Computed values

CuLaO3 [#57], T = 600 K / r²SCAN / lattice thermal conductivity (a) 4.0 W/(m K) / lattice thermal conductivity (b) 3.7 W/(m K) / lattice thermal conductivity (c) 5.9 W/(m K)
Ba2VO(PO4)2 [C2/c], at 300 K / r²SCAN+U / lattice thermal conductivity (a) 1.3 W/(m K) / lattice thermal conductivity (b) 0.77 W/(m K) / lattice thermal conductivity (c) 1.7 W/(m K)
Sn2Mg6Ge [#71], T = 600 K / r²SCAN / lattice thermal conductivity (a) 2.8 W/(m K) / lattice thermal conductivity (b) 2.7 W/(m K) / lattice thermal conductivity (c) 2.5 W/(m K)
WYN3 [#161], T = 300 K / r²SCAN / lattice thermal conductivity 7.7 W/(m K) / isotopically pure lattice thermal conductivity 7.7 W/(m K) / lattice thermal conductivity in 100 nm grains 5.0 W/(m K) / lattice thermal diffusivity 3.0 mm²/s / isochoric heat capacity 2.54 MJ/(m³ K) / heat capacity weighted anharmonic linewidth percent of frequency 2.3